{"compound": "amorphous SiO2 with 1.4 free OH per nm²", "system": "etch step (*O)3Si(OH) + HF(g) + H2O(g) → (*O)2SiF(OH) + *OH + H2O(g) (HF breaking the Si-O back bond, with H2O as the proton's relay), at the Si that starts bonded to O at 1.62, O at 1.63, O at 1.65 and O at 1.66 Å, whose 1.66 Å bond breaks, 1.45 nm² cell", "method": "rev-vdW-DF2//r2SCAN+rVV10", "remark": "r2SCAN+rVV10 missed its lab check on barriers; one patch of a glass that a learned potential made; one site of one small amorphous model; the surface is metastable, as it has a lower form", "transition-state energy (relative to the separated reactants) [eV]": -0.63, "reverse barrier (from the adsorbed products) [eV]": 1.77}
{"compound": "a free-standing (111) film of 5 cation layers cut from monoclinic (P21/c) HfO2", "system": "with 4 × (O replaced by 2 F) on each face per 49 Å² cell", "method": "PBEsol on r2SCAN+rVV10 geometries", "remark": "not checked against measurements", "surface energy (mean of both faces, relative to the crystal and free HF and H2O at 0 K) [J/m²]": -0.6, "energy relative to the bulk monoclinic (P21/c) phase and free HF and H2O at 0 K [meV per cation]": -195.3, "energy change from the bare film (per O replaced by 2 F, taking up HF and giving off H2O, negative if favorable) [eV]": -1.551, "magnitude of the difference between its faces' vacuum levels [eV]": 0.00}
{"compound": "reaction Ru(C2H5)(Cp)* → Ru(C2H5)* + (Cp)* on Ru(0001)", "method": "RPBE//rev-vdW-DF2", "activation barrier from the adsorbed reactant [eV]": 0.52}
{"compound": "amorphous In-Ga-Zn oxide (In:Ga:Zn = 3:1:1)", "system": "O atom (bonded to 3 In and 1 Zn; 3.76 Å from the defect) at interstitial H (charge +1; as a hydroxyl; nearest metals Zn at 2.5 Å, In at 2.7 Å, Zn at 2.7 Å, In at 2.8 Å and Zn at 2.8 Å)", "method": "r²SCAN", "remark": "not checked against measurements; a learned potential made the glass; without the cell's charged background, about 0.2 eV higher per unit of positive charge; with the core hole its sign may differ", "initial-state O 1s binding-energy shift (relative to its element's mean in the defect-free film) [eV]": -0.33, "initial-state O 1s binding-energy shift (relative to the same atom without the defect) [eV]": -0.01}